First-principles data

Calculations on Se incorporated on the Cl sublattice (Se_Cl) (site 2 of 2) in RbCl [R3m, No. 160] (1 in 14) with HSE06 (remark: doubtful: two programs disagree under PBEsol) yield a largest spin moment on one atom of 0.832 μB.